Crystal & System & Functional & Remark & Dopant or impurity segregation energy, bulk W substitutional site as zero (negative if trapped) [eV] \\
\hline
Ti at the Σ9 (114)[1-10] symmetric tilt grain boundary in bcc W & substituting on the most open W site, one solute atom per 0.85 nm² & r²SCAN & this method missed its lab check & -0.48 \\